Crystal; Space group; Method; Remark; Magnetic moment [μB/atom]
tetragonal SrSnO3; I4/mcm; r2SCAN; -; 0.00
orthorhombic AlNaF4; Cmcm; r2SCAN+rVV10; -; 0.00
hexagonal OsReC; P6_3mc; rev-vdW-DF2; -; 0.00
tetragonal Ni8Nb; I4/mmm; r2SCAN+rVV10; -; 0.27
tetragonal Cd4CuSe5; I-4; r2SCAN; -; 0.00
tetragonal Ni6Ca2As5; I4/mmm; r2SCAN; -; 0.00
Hf3GeN; Cmcm; r2SCAN; -; 0.00
Ta3W2Mo4; I4/mmm; r2SCAN+rVV10; -; 0.00
hexagonal Fe3ZrGe2; P6_3/mmc; r2SCAN; -; 0.00
orthorhombic BiPt4La6; Cmcm; r2SCAN; the magnetic order is undecided; 0.06
tetragonal Au2Mg4Ca; P4_2/mnm; r2SCAN; -; 0.00
tetragonal ZnSrBr4; I4_1/a; r2SCAN; -; 0.00
tetragonal NbTe4; P4/mcc; r2SCAN+rVV10; -; 0.00
tetragonal ZnRu; P4/nmm; r2SCAN; -; 0.00
orthorhombic AlTi4; Imma; r2SCAN; -; 0.00
monoclinic TiNa3Se3; C2/m; r2SCAN+rVV10; -; 0.00
K2PdS2; Immm; r2SCAN+rVV10; -; 0.00
orthorhombic Al5Sb3Te3; Pmm2; r2SCAN+rVV10; -; 0.00
trigonal WAl2O6; P-31m; r2SCAN; -; 0.00
stannite SnCdCu2Se4; I-42m; r2SCAN+rVV10; -; 0.00
tetragonal Al2GeSe; I-42d; HSE06+D3; -; 0.00
wurtzite BP; -; r2SCAN+rVV10; -; 0.00
monoclinic AlY5; C2/m; r2SCAN+rVV10; -; 0.00
tetragonal Bi2Ba3O6; I4/mmm; r2SCAN+rVV10; -; 0.00
AgIn2AsS2; I-4m2; HSEsol; -; 0.00
rhombohedral PbSc2S; R-3m; r2SCAN; -; 0.00
tetragonal ordered Mg0.25Cd0.75S; I-42m; r2SCAN+rVV10; -; 0.00
hexagonal Ga3PdSr2; P6/mmm; r2SCAN; -; 0.00
orthorhombic CaYO4B; Pnma; r2SCAN; -; 0.00
LuSnSbO6; P312; HSE06; -; 0.00
rhombohedral As8S3; R-3m; r2SCAN+rVV10; -; 0.00
rhombohedral GaCdSbS; R3m; r2SCANh; -; 0.00